Simulation summary

Within r2SCAN+rVV10, TaRe5Te8 in P1 is found to have a formation energy per atom of -0.19 eV/atom. Within r²SCAN, LiPd4O5 in P2/m is found to have a D_calc of 7.20 g cm⁻³, an atomization energy per atom of 4.07 eV/atom and a density of states at the Fermi level of 0.313 per eV per atom. VFe5AlSi3 in R3m was studied in r²SCAN, where its average volume per atom equals 10.6 Å3/atom. CsCdAlAs2 in Pnma was studied in HSE06+D3, where its computed band gap equals 0.87 eV. Within HSE, KGa3Al2SnP6 in R3m is found to have a computed band gap of 0.74 eV. PtAuInBi in Pmm2 was studied in r²SCAN, where its G equals 28 GPa and its elastic modulus (E) equals 77 GPa. Within Boltzmann equation in r2SCAN, Ni4Ta2O9 in P-3c1 (temperature: 300) (remark: without scattering by spins) is found to have an orientationally averaged κ_lat at room temperature from r2SCAN of 8.1 W/(m K), a minimum principal component of κph(300 K) from the BTE at the r²SCAN level of 8.02 W/(m K) and a lattice thermal conductivity anisotropy ratio κ_max/κ_min at room temperature (BTE, r2SCAN) of 1.01. Within DD-RSH-CAM with spin-orbit coupling, SiTe in Cmc21 is found to have a computed DD-RSH-CAM minimum direct gap minus fundamental gap of 0.11 eV. Within r²SCAN, the (001) surface of Ni4SiB in P4/nbm (no spin) is found to have a work function φ of 4.89 eV. Co7ZnB4 in Pmm2 was studied in r²SCAN, where its formation energy per atom equals -0.11 eV/atom. AlRe3O12 in R3 was studied in r2SCANh, where its formation energy per atom equals -1.89 eV/atom. MoB2S4 in P-6m2 was studied in r2SCAN+rVV10, where its average volume per atom equals 15.5 Å3/atom.